First-principles data

- TiMo₂Al₈ (Cm, No. 8): HSE06 density of states within about 0.4 eV of the Fermi level 0.289 states/eV per atom
- Li2NiO6I (R3), Co substituting for Ni, 1 in 4: r2SCAN+rVV10 density of states within about 0.4 eV of the Fermi level 0.298 states/eV per atom, spin polarisation near the Fermi level -34.87 %, net spin moment of the cell 12.99 μB, largest spin moment on one atom 3.130 μB
- BaAuSbSe3 (P21/m): rev-vdW-DF2 density of states within about 0.4 eV of the Fermi level 0.109 states/eV per atom
- LaN₂ (I4/mmm, No. 139), neutral V_La center, 24-atom supercell: MS0 density of states within about 0.4 eV of the Fermi level 0.561 states/eV per atom
- Pd₃TlH (Pm-3m, No. 221), neutral V_H center, 40-atom supercell: vdW-DF-C09 density of states within about 0.4 eV of the Fermi level 0.292 states/eV per atom
- Hf₂Zr₄CN₅ (Pmmm, No. 47), O_N center (site 1 of 3), sublattice concentration 1/20: PBEsol density of states within about 0.4 eV of the Fermi level 0.312 states/eV per atom
- Sc₂PdZn₅ (P2₁/m, No. 11), Zr_Sc center (10-fold site), sublattice concentration 1/8: PBEsol density of states within about 0.4 eV of the Fermi level 0.462 states/eV per atom
- IrNi₂Zn₄ (I4/mmm, No. 139): PBEsol density of states within about 0.4 eV of the Fermi level 0.379 states/eV per atom
- UWB₄ (Cmmm, No. 65): r²SCAN density of states within about 0.4 eV of the Fermi level 0.483 states/eV per atom, spin polarisation near the Fermi level 25.73 %, largest spin moment on one atom 1.566 μB
- NbRhSi (Pnma, No. 62), Pt_Rh center, sublattice concentration 1/8: r²SCAN density of states within about 0.4 eV of the Fermi level 0.376 states/eV per atom
- In5AlN5As (P1): HSE06 density of states within about 0.4 eV of the Fermi level 0.051 states/eV per atom
- Ba5Al5P (P-6m2): rev-vdW-DF2 density of states within about 0.4 eV of the Fermi level 0.404 states/eV per atom